Calculations on the (1 1 0) surface of K2Pt2Sn (C2/c) with r2SCAN+rVV10 yield a surface energy σ of 0.66 J m-2.
Calculations on Va_{O}^{0} in Fe4Ni3O24P6 (P-1) with r2SCAN+U yield a change in total cell magnetization due to one vacancy of 0.00 μ_B.
Calculations on VIr3 (Pm-3m) with r2SCAN with the RPA's correction yield a mean formation energy of a set of vacancies (RPA-corrected) of 2.78 eV.
Calculations on Li on Zn's site in CdZnSi2As4 (I-4) with the study of a defect (r2SCAN, against HSE06's band edges) yield a defect formation enthalpy at mid-gap E_F under the growth conditions most favourable to the defect of -0.06 eV and a formation energy of the defect on its preferred site (Fermi level at midgap, most favourable chemical potentials) of -0.06 eV.